Computed values

Task: estimate the MS-PBEl result for Mn2AlSi (P4/mmm).
Answer: magnetic moment 0.66 μB per atom

Task: estimate the HSE06 result for Cl4F2MoNa2 (C2/m, monoclinic).
Answer: magnetic moment 0.22 μB per atom

Task: estimate the r2SCAN+rVV10 result for Ba2Fe3O9Sr (P-3m1, trigonal).
Answer: magnetic moment 0.80 μB per atom

Task: estimate the PBEsol result for a (010) slab of Al5Co6Ta (Cmmm, orthorhombic) (slab thickness = 18.3 Å).
Answer: magnetic moment 0.00 μB per atom

Task: estimate the PBEsol result for Al2Fe3 (Fdd2, orthorhombic).
Answer: magnetic moment 1.20 μB per atom

Q: What does HSE06 give for a (001) slab of Ruddlesden–Popper potassium tetrafluoronickelate (slab thickness = 13.0 Å) (remark: not the ground state)?
A: The magnetic moment is 0.29 μB per atom.

Q: What does HISS give for a (100) slab of Cs2MnO4Rb (Imm2, orthorhombic) (slab thickness = 15.7 Å)?
A: The magnetic moment is 0.25 μB per atom.

Q: What does PBEsol+SOC give for U2Sb2BiAs (P-4m2)?
A: The magnetic moment is 0.44 μB per atom.

Task: estimate the HSE03 result for a (10-10) slab of IrNi5 (P-62m, hexagonal) (slab thickness = 3.8 Å).
Answer: magnetic moment 1.03 μB per atom

Q: What does r2SCAN give for a (110) slab of FeMn4Ni4Pt (P4/m, tetragonal) (slab thickness = 4.7 Å)?
A: The magnetic moment is 2.37 μB per atom.

Q: What does PBEsol give for a (001) slab of diiron phosphide (Pnma, orthorhombic) (slab thickness = 12.9 Å)?
A: The magnetic moment is 0.75 μB per atom.

Q: What does PBEsol give for a (10-10) slab of Ag2CoCu3 (P-3m1, trigonal) (slab thickness = 9.2 Å)?
A: The magnetic moment is 0.28 μB per atom.